{"formula": "(-111) facet of monoclinic HfO2 bearing 2.3 terminal and 2.3 bridging hydroxyl (OH) groups per square nanometer", "case": "MoO2Cl2 adsorbed on a full inhibitor layer of (dimethylamino)trimethylsilane (bound by SiMe3(NMe2) + H* → SiC3H9* + C2H7N; 3.1 per nm²), less one molecule per cell,, supercell area 1.31 nm², p_gas = 10 Pa", "xc": "transition-state theory on ωB97M-V//r²SCAN+rVV10", "remark": "not checked against measurements; the reference layer relaxed to a lower form; with estimated vibrations", "log₁₀ of the equilibrium fractional surface coverage of the undissociated molecule at 400 °C, reactions excluded": 0.0}
{"formula": "alpha-cristobalite SiO2(101) with 4.9 surface Si-H sites/nm²", "case": "bis(ethylbenzene)molybdenum adsorbed, supercell area 1.63 nm², p_gas = 10 Pa", "xc": "transition-state theory on optB88-vdW//r²SCAN+rVV10", "remark": "not checked against measurements", "log₁₀ of the equilibrium fractional surface coverage of the undissociated molecule at 250 °C, reactions excluded": -7.1}
{"formula": "clean (111) facet of Cu", "case": "HfCl4 adsorbed on a full inhibitor layer of 1-hexene (bound by BuCHCH2 → C6H11* + ½ H2; 2.7 per nm²), supercell area 1.48 nm², p_gas = 10 Pa", "xc": "transition-state theory on optB88-vdW//r²SCAN+rVV10", "remark": "not checked against measurements; with estimated vibrations", "log₁₀ of the equilibrium fractional surface coverage of the undissociated molecule at 250 °C, reactions excluded": -6.3}
{"formula": "bare W(110)", "case": "tetrakis(tert-butoxo)hafnium adsorbed on a full inhibitor layer of butanethiol (bound by BuSH → C4H9S* + ½ H2; 6.1 per nm²), less one molecule per cell,, 1.48 nm² cell, gas at 10 Pa", "xc": "transition-state theory on optB88-vdW//r²SCAN+rVV10", "remark": "not checked against measurements; the reference layer relaxed to a lower form; with estimated vibrations", "log₁₀ of the equilibrium fractional surface coverage of the undissociated molecule at 250 °C, reactions excluded": -5.0}